BEEF-vdW on rescaled rev-vdW-DF2 geometries gives Si-terminated C49-TiSi2(021) with one Ti atom 1.3 Å below the surface replaced by Sb (a < c < b, Sb relaxes to an off-lattice position) (remark: the same calculation in rev-vdW-DF2 missed its lab check on pure metals; the real surface would probably be partly covered by its own adatoms) a substitution energy (Sb taken from gaseous SbH3 minus 3/2 H2, Ti returned to solid Ti) of 0.97 eV.
BEEF-vdW on rescaled rev-vdW-DF2 geometries gives Si-terminated hexagonal MoSi2(10-11) with one Mo atom 4.6 Å below the surface replaced by Nb (remark: the same calculation in rev-vdW-DF2 missed its lab check on pure metals) a substitution energy (Nb taken from solid Nb, Mo returned to solid Mo) of -0.13 eV.